Calculated properties

formula & space group & theory & energy of mixing from Al and Ni in the Fm-3m structure [meV/atom] \\
\hline
NiAl & C2/m & MACE-MPA-0 (machine-learned potential) & -478.1 \\